| crystal | space group | functional | width of hyperbolic range [eV] | mean interband ε2 from 800 to 2500 nm |
|---|---|---|---|---|
| Ca2PtZn5 | Cmcm | r2SCAN meta-GGA | 0.00 | 54 |
| Pt2AlSn | P21/m, No. 11 | r2SCAN meta-GGA | 0.00 | 27 |
| Mn2SbAs | P-6m2 | r2SCAN meta-GGA | 0.00 | 41 |
| La6BiAs2Se3 | C2/m | r2SCAN+rVV10 | 0.00 | 2.9 |
| Pd8BiP2 | C2/m, No. 12 | r2SCAN meta-GGA | 0.00 | 38 |
| NaPd5As2 | Immm, No. 71 | r2SCAN meta-GGA | 0.00 | 29 |
| SrPd2Al9 | I41/amd, No. 141 | r2SCAN meta-GGA | 0.00 | 64 |
| ScPtZn4 | Pmma, No. 51 | r2SCAN meta-GGA | 0.00 | 38 |
| CaNi2As2 | I4/mmm, No. 139 | r2SCAN meta-GGA | 0.00 | 18 |
| YbNiGe2 | Immm, No. 71 | r2SCAN meta-GGA | 0.00 | 39 |
| Ca2Pt4Si3Sb | P-4m2 | r2SCAN meta-GGA | 0.00 | 33 |
| Sr5YS6 | C2/m, No. 12 | r2SCAN+rVV10 | 0.00 | 0.29 |